First-principles data

## wz-CoO(0001) with 5.7 bridging OH nm⁻², as a model of the native oxide on cobalt, reaction Ru(tmm)(CO)3 → Ru(tmm)(CO)2* + CO (Ru(tmm)(CO)3 = tricarbonyl(trimethylenemethane)ruthenium), in-plane cell area 1.40 nm²
rev-vdW-DF2//r2SCAN+rVV10 results
remark: not checked against measurements; this method nearly closes the oxide's gap
reaction energy before product desorption, relative to the separated reactants: 0.35 eV
net reaction energy with reactants and products at infinite separation: 0.76 eV
byproduct desorption energy, E_des: 0.41 eV